Si(100)-2×1 fully terminated by H–Si–Si–H dimers, reaction Si-H* + AlMe3 → Si-Me* + AlHMe2 (ligand's swap with surface hydrogen), simulation cell of area 1.18 nm²; r²SCAN+rVV10; saddle-point distance R(Si···C) of the bond formed in the reaction: 2.42 Å; saddle-point distance R(Al···H) of the bond formed in the reaction: 1.70 Å; saddle-point distance R(Si···H) of the bond broken in the reaction: 1.65 Å; saddle-point distance R(Al···C) of the bond broken in the reaction: 2.07 Å